Fe<sub>4</sub>CoAl, (110) thin film, ca. 8 Å thick, outermost aluminum exchanged for gallium by DFT (PBEsol) => net magnetic moment μ 1.83 Bohr magnetons per atom